DFT results

Compound & System & Theory & Result \\
\hline
bimolecular gas-phase exchange BBr₃ + BH₃ → BHBr₂ + BH₂Br & - & ωB97X-D3(BJ) & internuclear separation of the reacting B–Br bond in the first reactant 1.89 Å; Mayer's bond order for the reacting boron-bromine bond in the first-listed reactant 1.38; Hirshfeld partial charge on the B atom of the first reactant 0.09 e; length of the boron–hydrogen bond that reacts in the second reactant 1.20 Å; Mayer's bond order for the reacting boron-hydrogen bond in the second-listed reactant 0.98; boron partial charge in reactant 2 (Hirshfeld scheme) 0.18 e \\
the transition state of the gas-phase abstraction BBr3 + CH3 → BBr2 + CH3Br & doublet path & ωB97X-D3(BJ) & d(B–Br) of the breaking bond 1.97 Å; bond order (Mayer) of the B–Br bond undergoing cleavage 1.07; r(C–Br) for the bond being formed 2.02 Å; MBO of the forming C–Br bond 0.81 \\
transition state for conversion of BBr₃ and CH₃OH into BBr₂OCH₃ and HBr by homogeneous vapor-phase protonolysis & singlet reaction channel & ωB97X-D3(BJ) & d(B–Br) of the breaking bond 2.55 Å; bond order (Mayer) of the B–Br bond undergoing cleavage 0.50; d(H–O) of the breaking bond 1.19 Å; bond order (Mayer) of the H–O bond undergoing cleavage 0.44; r(B–O) for the bond being formed 1.46 Å; MBO of the forming B–O bond 0.99 \\
gaseous BBr2⁻ & singlet, anion of: boron dibromide & ωB97X-D3(BJ) & B(center)–Br(ligand) distance 2.094 Å; θ_Br-B-Br 102 deg \\
gas-phase BBr₃ + AlCl₃ ligand-exchange product complex before dissociation into BBr₂Cl and AlBrCl₂ & singlet state & ωB97X-D3(BJ) & B–Br distance (bond broken in the reaction) 4.18 Å; MBO of the B–Br bond that breaks in the reaction 0.00; Al–Cl distance (bond broken in the reaction) 3.72 Å; MBO of the Al–Cl bond that breaks in the reaction 0.00; r(B–Cl) for the bond made in the reaction 1.71 Å; MBO of the B–Cl bond that forms in the reaction 1.44 \\
formation of BBr₂SiH₂Br from BBr₃ and SiH₂ via gas-phase insertion & - & ωB97X-D3(BJ) & boron–bromine distance across the broken bond in the product 3.48 Å; Mayer bond index for the cleaved B-Br bond in the product 0.00; length of the new boron–silicon bond in the reaction product 2.01 Å; Mayer bond index for the B-Si bond formed in the product 0.96; length of the new silicon–bromine bond in the reaction product 2.21 Å; Mayer bond index for the Si-Br bond formed in the product 1.14 \\
the transition state of the gas-phase silylation BBr3 + Si2H6 → BBr2SiH3 + SiH3Br & singlet path & ωB97X-D3(BJ) & d(B–Br) of the breaking bond 2.02 Å; bond order (Mayer) of the B–Br bond undergoing cleavage 1.02; scissile Si–Si bond length 2.79 Å; Mayer BO (Si-Si, breaking) 0.30; r(B–Si) for the bond being formed 2.13 Å; MBO of the forming B–Si bond 0.71 \\